Calculated properties

MnCoPd3Pt3 in Pmm2 (+6.75% shear strain between [010] and [100]) was studied in PBE, where its mean nearest-neighbour (NN) spacing equals 2.661 angstrom, its shortest bond length from Pd to its first coordination sphere equals 2.661 angstrom and its distance from palladium to the furthest atom in its first coordination sphere equals 2.847 angstrom. NaSmS2 in P4/mmm (-2.4% biaxial strain in the (001) plane, other dimensions held) was studied in PBE, where its mean nearest-neighbour (NN) spacing equals 2.792 angstrom, its shortest bond length from Na to its first coordination sphere equals 2.792 angstrom and its distance from sodium to the furthest atom in its first coordination sphere equals 2.824 angstrom. Within rev-vdW-DF2, ScAl2BN4 in P3m1 (lattice parameters set to GaAl2BN4 values) is found to have a mean nearest-neighbour (NN) spacing of 1.803 angstrom and a mean bond length between the Sc site and its 3 nearest neighbours of 1.925 angstrom. Within PBEsol, Ti3Mo5 in C2/m (lattice parameters set to W3Mo5 values) is found to have a mean nearest-neighbour (NN) spacing of 2.685 angstrom and a mean bond length between the Ti site and its 8 nearest neighbours of 2.723 angstrom. Within r²SCAN, Al4P3Sb in Cm (+2.4% [010]/[001] shear strain) is found to have a mean nearest-neighbour (NN) spacing of 2.398 angstrom, a shortest bond length from Sb to its first coordination sphere of 2.573 angstrom and a distance from antimony to the furthest atom in its first coordination sphere of 2.630 angstrom. Si2SSe3 in C2 (lattice parameters set to Ge2SSe3 values) was studied in PBEsol, where its mean nearest-neighbour (NN) spacing equals 2.244 angstrom and its mean bond length between the Si site and its 4 nearest neighbours equals 2.268 angstrom. CaMg2Sb2 in P-3m1 (lattice parameters set to CaMg2Bi2 values) was studied in r²SCAN, where its mean nearest-neighbour (NN) spacing equals 2.983 angstrom and its mean bond length between the Sb site and its 7 nearest neighbours equals 3.094 angstrom. stannite Cu2HgSnSe4 (+3% [100]/[001] shear strain) was studied in r²SCAN, where its mean nearest-neighbour (NN) spacing equals 2.470 angstrom, its shortest bond length from Sn to its first coordination sphere equals 2.583 angstrom and its distance from tin to the furthest atom in its first coordination sphere equals 2.593 angstrom. HfPtS4 in P2/m (-3.6% (100) biaxial strain, out-of-plane dimension fixed) was studied in rev-vdW-DF2, where its mean nearest-neighbour (NN) spacing equals 2.435 angstrom, its shortest bond length from Hf to its first coordination sphere equals 2.508 angstrom and its distance from hafnium to the furthest atom in its first coordination sphere equals 2.515 angstrom. Within r²SCAN, MgCd2ZnSe4 in R3m (lattice parameters set to MgCd2ZnS4 values) is found to have a mean nearest-neighbour (NN) spacing of 2.438 angstrom and a mean bond length between the Se site and its 4 nearest neighbours of 2.474 angstrom. GeGa2Se2Te2 in I-4m2 (lattice parameters set to GeSc2Se2Te2 values) was studied in r²SCAN, where its mean nearest-neighbour (NN) spacing equals 2.705 angstrom and its mean bond length between the Ga site and its 6 nearest neighbours equals 2.825 angstrom. Within PBEsol, Sb4Al2N3As3 in P3m1 (lattice parameters set to In4Al2N3As3 values) is found to have a mean nearest-neighbour (NN) spacing of 2.276 angstrom and an average first-shell bond length around the Sb site of 2.460 angstrom.